We ran r²SCAN on Ba2Rh2Si3Ge3 [C2] and found that its lattice constant a is 6.255 Å, its unit-cell parameter b is 10.38 Å, its c-axis lattice parameter is 6.265 Å, its ρ is 6.393 g/cm3, its ⟨d<sub>NN</sub>⟩ is 2.632 Å and its cell angle beta (conventional cell) is 91.00 deg.
When SrZnAsH [P3m1] is calculated with HSE, the lattice constant a is 4.225 Å, the c-axis lattice parameter is 4.849 Å, the ρ is 5.072 g/cm3, the ⟨d<sub>NN</sub>⟩ is 2.113 Å and the average nearest-neighbor distance around As (CN = 3) is 2.500 Å.